Crystal & Space group & System & Theory & Remark & Result \\
\hline
scission of surface-bound CCN into surface-bound CN and a carbon adatom on the Ni/Si termination of NiSi(111) & - & - & rev-vdW-DF2 & - & C–C separation in the transition state of the bond undergoing scission 2.38 Å; magnitude of the imaginary vibrational wavenumber at the saddle point, slab kept rigid 130 cm⁻¹; net Bader charge of the adsorbate at the transition state -2.94 e; ZPVE correction to the forward barrier height -0.08 eV \\
amorphous mixed oxide of indium, gallium and zinc in the atomic proportions 1:1:4 & - & O atom (neighbours Zn at 1.93 Å (which has 2 O), Zn at 2.05 Å (4 O), In at 2.14 Å (5 O), In at 2.15 Å (5 O); 3.14 Å from the defect) at an O vacancy (charge 0; the missing O was bonded to 1 In and 3 Zn; nearest metals Zn at 1.5 Å, Zn at 1.7 Å, Zn at 1.8 Å, In at 2.3 Å and Zn at 3.3 Å) & LAK ΔSCF on r²SCAN geometries & not checked against measurements; a learned potential made the glass & ΔE$_{B}$(O 1s) with respect to the pristine-film O average 0.03 eV \\
RuAl (110) surface, bare before adsorption, with 1.0 × 10¹⁴ I atoms/cm² adsorbed & - & 1.00 nm² cell & r²SCAN+rVV10 & its electronic state is in doubt; r2SCAN+rVV10's magnetism here may be an artefact & pre-modification mean Bader charge of surface Ru that becomes bonded to 1 added I -1.82 e; mean Bader charge of surface Ru bonded to 1 added I, after modification -1.68 e; initial mean bond distance to back-bonded Al neighbours, intact bonds, for surface Ru that takes up 1 added I 2.578 Å; average backbond length to Al after the modification for surface Ru bound to 1 of the added I (intact backbonds only) 2.606 Å \\
formation of [Mn(NH$_{3}$)(H$_{2}$O)$_{6}$]²⁺ from [Mn(H$_{2}$O)$_{6}$]²⁺ and NH$_{3}$ in water & - & - & PBE0-D3(BJ)/SMD//B3LYP-D4 with no outer waters & the same calculation in ωB97M-V/SMD missed its lab check; the method's mean absolute error on like measurements is 8.8 log units & log10 K$_{assoc}$ at T = 25 °C 0.0 \\
shorted PbTiO$_{3}$-based FeCAP (P4mm phase, (001) orientation) with Pt(001) electrodes & - & 17 cation planes thick, ending in TiO2, fcc Pt strained to fit the film, abrupt single-domain model, with Hf in place of all the outermost cations at its top interface & TASK on r²SCAN+rVV10 geometries & not checked against measurements & change in mean electron barrier of both interfaces on polarization reversal (P$_{up}$ − P$_{down}$) 0.92 eV \\
Al(dmap)(CH3)2 adsorbed on Al/Ni-terminated NiAl(110) & - & dmap: 1-dimethylamino-2-propoxide & detailed balance with unit sticking on rev-vdW-DF2 & this method missed its lab check on binding energies & log10 of the desorption rate constant in s⁻¹ at 200 °C 3.8; log10 of the desorption rate constant in s⁻¹ at 300 °C 6.3; log10 of the desorption rate constant in s⁻¹ at 400 °C 8.0 \\
the gas-phase reaction SiCl3(NHMe) → SiHCl3 + HN=CH2 & - & - & ωB97M(2)//PBE0-D3(BJ) & not checked against measurements & enthalpy of reaction at 298 K 182.9 kJ/mol \\
HfCp2Cl2 adsorbed on 4H-SiC(0001), with one OH on each top Si atom & - & coverage 1.02 per nm², intact & r²SCAN+rVV10 & an idealized termination & shortest O-H···Cl hydrogen bond length, from surface H to acceptor Cl 2.54 Å; largest change in Hf-C bond length on adsorption -0.033 Å; largest change in Hf-Cl bond length on adsorption 0.024 Å; largest change in C-C bond length on adsorption 0.012 Å \\
MeCp adsorbed on Sc/Si-terminated ScSi(010) (axes c < a < b) & - & - & rev-vdW-DF2 & this method missed its lab check & E$_{form}$ using CH$_{4}$ gas and H$_{2}$ gas as references 4.27 eV \\
free pair of neutral iron and germanium atoms & - & lowest electronic state found, relative to the separate atoms & scalar-relativistic CCSD(T) & not checked against measurements; less sure, as one determinant describes the pair poorly & V(r = 1.1 Å) 60.60 eV; V(r = 1.2 Å) 37.87 eV; V(r = 1.5 Å) 8.395 eV; V(r = 1.6 Å) 4.628 eV \\
free pair of neutral boron and zirconium atoms & - & lowest electronic state found, positive if the Zr end is positive & scalar-relativistic r²SCAN & - & dipole moment function μ(R) at R = 1.5 Å 5.84 D; dipole moment function μ(R) at R = 1.6 Å 6.13 D; dipole moment function μ(R) at R = 1.8 Å 3.60 D \\
clean silicon (001) 2×1 surface with one phosphorus atom in the nearest like top-layer site not bonded to the site & - & reaction SiH4(g) → SiH3* + H* (dissociative adsorption) at the two atoms of one dimer (bare Si and bare Si), 2.36 nm² cell & transition-state theory on RPBE//r²SCAN+rVV10 & r2SCAN+rVV10 missed its lab check on barriers & log rate (base 10, s⁻¹ per free site) with the gas at 1 Torr as the initial state, at 400 °C 0.0; log rate (base 10, s⁻¹ per free site) with the gas at 1 Torr as the initial state, at 600 °C 0.7; log rate (base 10, s⁻¹ per free site) with the gas at 1 Torr as the initial state, at 800 °C 1.2; log rate (base 10, s⁻¹ per free site) with the gas at 1 Torr as the initial state, at 1000 °C 1.5 \\
wurtzite AlN & P63mc & B on Al's site next to interstitial H, charge +1, Cs symmetry, local vibrational mode: the 3rd highest of 3 & PBEsol at r²SCAN's lattice & - & harmonic vibrational wavenumber 977 cm⁻¹ \\
bare Ru(0001) & - & reaction HfCl4 → HfCl3* + Cl* at a full inhibitor layer of C6H6 (bound by C6H6 → C6H6*; 2.5 per nm²), 1.57 nm² cell, gas at 10 Pa & transition-state theory on rev-vdW-DF2//r²SCAN+rVV10 & not checked against measurements; the inhibitors move aside, over an unknown barrier; the product can fall back, so it assumes a further step that takes 1 s; with estimated vibrations & log10 of the site-normalised net rate (s⁻¹) at 150 °C, parallel reactions not considered -13.7; log10 of the site-normalised net rate (s⁻¹) at 250 °C, parallel reactions not considered -13.6; log10 of the site-normalised net rate (s⁻¹) at 350 °C, parallel reactions not considered -13.5 \\
amorphous mixed oxide of indium, gallium and zinc in the atomic proportions 4:2:3 & - & H atom (neighbours In at 1.93 Å (which has 5 O), In at 2.16 Å (4 O); nearest O at 2.61 and 2.76 Å) at an O vacancy holding two H (charge +2; as one H on metal and a hydroxyl; the missing O was bonded to 4 In; nearest metals In at 2.1 Å, In at 2.3 Å, In at 2.6 Å, In at 2.6 Å and In at 3.3 Å) & r²SCAN & such values missed their lab check, which had only other elements; a learned potential made the glass & electric quadrupole coupling constant C_Q of the ²H nucleus 0.026 MHz; quadrupolar asymmetry parameter η$_{Q}$ 0.43 \\
As1 Ga1 & - & F$_{As}$ center, charge +2, F relaxed off the site, no free-carrier scattering & HSE06 (partly with r²SCAN force constants) + T-matrix and Boltzmann transport & the same calculation in r2SCAN missed its lab check on dopants that give free carriers; the defect's scattering is probably a little low & κ$_{lat}$(300 K) at a defect concentration of 1×10¹⁷ cm⁻³ 46.1 W/(m·K); κ$_{lat}$(300 K) at a defect concentration of 1×10¹⁸ cm⁻³ 45.0 W/(m·K); κ$_{lat}$(300 K) at a defect concentration of 1×10¹⁹ cm⁻³ 37.4 W/(m·K); lattice thermal conductivity at 300 K for a defect concentration of 1 × 10²⁰ cm⁻³ 18.8 W/(m·K); lattice thermal conductivity (LTC) with 1 × 10^21 defects/cm^3 at T = 300 K 6.44 W/(m·K) \\
the gas-phase dissociative electron attachment e⁻ + MoOCl(NEt2) → MoCl(NEt2) + O⁻ & - & - & B2GP-PLYP-D3(BJ)//ωB97X-D3(BJ) & not checked against measurements; a ground state's spin is unsure & thermodynamic threshold (T = 0 K) 5.37 eV \\
arsenic-doped Si$_{3}$Ge (P-4m2) containing 7.5×10²⁰ cm⁻³ of substitutional As_Ge (6.25% of that sublattice) & - & ordered alloy, periodic array of neutral dopants, at the undoped r2SCAN lattice, no spin-orbit coupling & r²SCAN & not checked against measurements; the sampled k-points may miss some valleys & height of the Fermi level above the conduction band bottom 0.443 eV \\
cubic BN & - & nearest-neighbor V$_{B}$–C$_{N}$ pair, in its lowest form at each charge & r²SCAN & not checked against measurements & minimum principal component of the elastic dipole tensor, charge state -1, Fermi level at the valence band maximum (positive for expansion) -3.3 eV; intermediate principal value of the force dipole tensor (elastic dipole, positive for dilation of the crystal) in the -1 charge state, E$_{F}$ at the valence band top 7.7 eV; largest elastic dipole eigenvalue at charge -1, Fermi energy at the valence-band maximum (positive if the lattice expands) 14.7 eV \\
substitutional Ti on an Zn site with added H near the amorphous HfO$_{2}$/amorphous InGaZn$_{4}$O$_{7}$ interface & - & 2.0 Å into the amorphous InGaZn4O7 from interface 1 & HSE06 & one site in one model; an unsure charge correction; not checked against measurements & H dissociation energy to interstitial H 5.8 Å into a-InGaZn$_{4}$O$_{7}$, E$_{F}$ at the VBM of a-InGaZn$_{4}$O$_{7}$ 0.56 eV; E$_{b}$ (positive if bound) vs. interstitial H 5.8 Å into amorphous InGaZn$_{4}$O$_{7}$, E$_{F}$ at the conduction band minimum of amorphous InGaZn$_{4}$O$_{7}$ 0.56 eV \\
clean Si(111)-2×2 with adatoms & - & band of the symmetric Sn-H stretch of SnH3 bonded to Si (one mode per cell) at the reacting site after the step SnH4(g) → SnH3* + H* (at an adatom and the nearest rest atom (bare Si and bare Si)), 1.5 nm² cell & rev-vdW-DF2 & the product may have lower forms & average length of the stretching bonds 1.727 Å \\
gas-phase dissociation BH2(SMe)⁺ → BH2 + SMe⁺ & - & - & ωB97M-V//ωB97X-D3(BJ) & not checked against measurements & E$_{diss}$ at 0 K 4.33 eV \\
tBuCOOH adsorbed on Si0.5Ge0.5(100)-(2×1), with one H on each dimer atom & - & coverage 0.82 per nm², reacted: C5H11O2 (with H from the surface, on Si) & rev-vdW-DF2//r²SCAN+rVV10 & not checked against measurements; one random arrangement of the alloy; other products may be lower & reactive adsorption energy relative to the gas-phase molecule (negative = exothermic) -1.12 eV \\
amorphous indium zinc oxide with an atomic In:Zn ratio of 2:1 & - & O atom (bonded to 3 In and 1 Zn; 3.84 Å from the defect) at interstitial H (charge -1; as H on metal; nearest metals In at 1.9 Å, In at 1.9 Å, In at 3.0 Å, In at 3.1 Å and In at 3.4 Å) & r²SCAN & such values missed their lab check; a learned potential made the glass; the structure isn't a minimum in HSE06; usually not the lowest form at this charge & ¹⁷O quadrupolar coupling constant C_Q -2.61 MHz; quadrupolar asymmetry parameter η$_{Q}$ 0.77 \\
clean (111) facet of Pt & - & reaction Hf(NMe2)4 → C8H23HfN4* + H* (by C-H scission; Hf(NMe2)4 = tetrakis(dimethylamido)hafnium) at a full inhibitor layer of 3-hexyne (bound by hexyne → C6H9* + ½ H2; 3.0 per nm²), less one molecule per cell,, 1.67 nm² cell, gas at 10 Pa & transition-state theory on rev-vdW-DF2//r²SCAN+rVV10 & not checked against measurements; with estimated vibrations & k$_{B}$ T² d ln k/dT for the reaction from the adsorbed state at 250 °C 0.40 eV; log k (base 10, k in s⁻¹) for the surface reaction from the adsorbed state at 250 °C 5.4; log10 of the back-reaction rate constant in s⁻¹ at 250 °C 8.1; log10 γ (γ = reaction probability per collision) at 250 °C -6.2 \\
clean α-Al$_{2}$O$_{3}$(0001) & - & C atom (bonded to 2 O, and to O of the surface) of intact adsorbed CO2, coverage 0.73 per nm² & r²SCAN on r²SCAN+rVV10 geometries & less sure, as electrons probably drifted into a level that the hole pulls down & Bader charge of C with the core hole (hole charge included) 0.97 e; Bader electron gain ΔN of the adsorbate in response to core ionization (overestimates the transferred charge) 0.79 \\
Al(C$_{2}$H$_{5}$)$_{2}$* + Ti(CH$_{3}$)Cl$_{3}$* -> Al(C$_{2}$H$_{5}$)$_{2}$Cl* + Ti(CH$_{3}$)Cl$_{2}$* on γ-TiAl(110) with Al termination & - & - & rev-vdW-DF2 & a reactant or product has no intact minimum & Ti-Cl bond length in the transition state (breaking bond) 3.38 Å; Al-Cl bond length in the transition state (forming bond) 2.68 Å; magnitude of the imaginary vibrational wavenumber at the saddle point, slab kept rigid 88 cm⁻¹; net Bader charge of the adsorbate at the transition state -2.10 e \\
reaction AlH(MeCp)* → AlH* + (MeCp)* on Al/Sc-terminated Al3Sc(111) & - & - & rev-vdW-DF2 & this method puts whole depositions too far uphill & reaction energy at infinite separation of the adsorbed species -0.34 eV \\
NiCl$_{2}$(10$\bar{1}$4) & - & top Ni atom (originally bonded to 5 Cl) carrying 1 py (py = pyridine), 1.44 nm² cell & r²SCAN+rVV10 & - & Bader charge on Ni 1.14 e; overall QTAIM (Bader) charge of the ligands 0.13 e; Δz of the Ni atom (positive outward) 0.27 Å; minimum Ni-surface bond length 2.37 Å; N$_{b}$(Ni–surface), remaining 5 \\
Ge in place of one N atom 2.4 Å below the N-terminated ε-TaN(10-11) surface & - & - & BEEF-vdW on rescaled rev-vdW-DF2 geometries & the same calculation in rev-vdW-DF2 missed its lab check on pure metals & substitution energy (Ge taken from solid Ge, N returned to gaseous NH3 minus 3/2 H2) 5.79 eV; energy change on moving the impurity to this site from an equivalent site 4.8 Å below the surface -0.40 eV \\
amorphous In-Ga-Zn oxide (In:Ga:Zn = 1:1:2) & - & Zn atom (neighbours O at 1.96, 1.98, 2.03 and 2.03 Å; nearest metal Zn at 3.08 Å; 2.02 Å from the defect) at an O vacancy (charge +1; the missing O was bonded to 2 Ga and 1 Zn; nearest metals Ga at 1.5 Å, Ga at 1.8 Å, Zn at 2.0 Å, In at 3.2 Å and Zn at 3.2 Å) & r²SCAN & a learned potential made the glass; the structure isn't a minimum in HSE06; this form is never the stable one in HSE06 & s-projected atomic spin population (PAW sphere) -0.004 electrons; atomic p spin population (PAW sphere) -0.002 electrons; d-projected spin population within the atomic PAW sphere 0.012 electrons \\
gas-phase ion-pair formation e⁻ + BCl(NMe3) → B(NMe3)⁺ + Cl⁻ + e⁻ & - & - & ωB97M-V//ωB97X-D3(BJ) & not checked against measurements & thermodynamic threshold (T = 0 K) 6.41 eV \\